Computed values

ScCo2 in P63/mmc (double counting: fixed, kelvin: 600) was studied in PBEsol+DMFT at 600 K with a fixed double counting, where its share of the density of states projected onto magnetic ions at the poorer gap edge in dynamical mean-field theory (0 if there is no gap or a wide band sets it) equals 0.0 %.

NaHgAs in P63/mmc was studied in r2SCAN+rVV10, where its ρ equals 6.85 g cm⁻³, its energy relative to competing phases equals 23 meV/atom, its atomisation energy per atom equals 1.96 eV/atom and its density of states at the Fermi level equals 0.04 per eV per atom.